Calculated properties

According to PBEsol, WSiGe (space group Pmmn, No. 59) has a formation energy of -0.23 eV per atom. According to rev-vdW-DF2, a two-dimensional (2D) nanosheet of 3R-molybdenum(IV) sulfide (space group R3m, No. 160) (1 monolayer) has an electron affinity of 4.38 eV. As measured, MoS2 (P63/mmc) has an electron affinity of 4 eV. At the r2SCAN level, a neutral Nb vacancy in Ti3NbC2 (space group Imm2) (24-atom cell) shows a mean outward shift of the defect site's first shell of neighbours of 0.042 Å and a largest shift of a host atom of 0.098 Å. At the PBE level, the (110) surface of zinc-blende CuCl (space group F-43m) (16.9 Å film) shows an electron affinity of 3.94 eV. At the LDA level, the (11-20) facet of Ga3PAs2 (space group P3m1, No. 156) (film thickness 7.9 Å) shows a surface energy of 0.86 J/m². At the SevenNet-0 (machine-learned potential) level, the point defect V_Nb^{×} in ZrNbCN (space group P4/mmm, No. 123) (32-atom supercell, elemental reference states) shows a formation energy of 2.51 eV. According to RPBE, the (11-20) surface of In2PSb (space group R3m) (8.9 Å film) has an ionization potential of 4.76 eV. According to LDA, the (100) facet of ordered MoAs0.5P0.5 (space group Pmn2_1, No. 31) (film thickness 8.3 Å) has a density of states within about 0.2 eV of the Fermi level of 0.778 states/eV per atom.